Computed values

When PdPt6Ir in P4/mmm is calculated with r²SCAN, the lattice constant a is 3.935 Å and the lattice constant c is 7.822 Å.